| Formula | Symmetry | System | Theory | Density of states within about 0.4 eV of the Fermi level [states/eV per atom] |
|---|---|---|---|---|
| TaRhP | Pnma, #62 | S(P), substitution level 1/8 | r2SCAN+SOC | 0.509 |
| La2AuZn4Al3 | P-4m2 | Sn substituting for Al (5-fold site), 1 in 12 | BEEF-vdW | 0.478 |
| Rh2NiAl3 | P4/mmm | neutral Ni vacancy, 24-atom cell | PBEsol | 0.335 |
| Mg₂RuPt₉ | P4/mmm, #123 | V(Mg)×, 24-atom simulation cell | r²SCAN | 0.967 |
| Hf₄Ni₃P₈ | P-4m2, #115 | Te(P) (site 3 of 4), Te doping level: 12.5% | PBEsol | 0.403 |
| Sc₂SbS | R3m, #160 | V(S)×, 28-atom simulation cell | PBEsol | 0.697 |
| LaIrAl₆ | P4/mmm, #123 | Ba(La), substitution level 1/4 | HSE06 | 0.271 |
| Zr₃AlC₂ MAX phase | - | - | PBEsol | 0.317 |